Calculated properties

Compound, Symmetry, observed, Method, Compression modulus [GPa]
LuGaO3, C2/m, -, SevenNet-0 (machine-learned potential), 132
YSc2N3, Immm, -, DFT (PBEsol), 195
Sc3Ga2N5, C2/m, -, PET-OMAD-S (machine-learned potential), 209
tantalum niobium antimonide (TaNb3Sb4), Pmm2, -, PET-OMAD-S (machine-learned potential), 136
PbSi2Ge3, I-4m2, -, SevenNet-l3i5 (machine-learned potential), 67
zirconium vanadium carbide (Zr2VC), P6_3/mmc, -, PET-OMat-S (machine-learned potential), 119
LaAlTe3, P3m1, -, r²SCAN+D3(BJ), 26
rock-salt PbTe, Fm-3m, "bulk modulus = 40.9 GPa (cubic, 302 K)", GFN1-xTB (tight binding), 97
SrCoOSe, Cmcm, -, SevenNet-l3i5 (machine-learned potential), 44
Zn2Hg2SeSTe2, Pmm2, -, Stillinger-Weber (force field), 63
Co-Ni-Al compound CoNiAl2, Fm-3m, -, EAM (force field), 117
rhombohedral rubidium germanium iodide, -, -, DFT (PBEsol), 16